Calculated properties

Q: What does DFT (r2SCAN) give for AcHfN2 [R-3m]?
A: The compression modulus is 179 GPa.

Q: What does DFT (PBEsol) give for Li6Zn6V5SbO24 [P1]?
A: The compression modulus is 67 GPa.

Q: What does DFT (r2SCAN) give for CsScAu2Sb2 [No. 194]?
A: The compression modulus is 45 GPa.

Task: estimate the r2SCAN+D4 result for TaSe [No. 166].
Answer: compression modulus 53 GPa

Task: estimate the DFT (r2SCAN) result for Ta21O25 [No. 65].
Answer: compression modulus 139 GPa

Task: estimate the r2SCAN+rVV10 result for KCuS [No. 63].
Answer: compression modulus 23 GPa

Task: estimate the DFT (r2SCAN) result for CdZnSn2O6 [Ibca].
Answer: compression modulus 163 GPa

Q: What does DFT (r2SCAN) give for Re4RuC3 [P-6m2]?
A: The compression modulus is 402 GPa.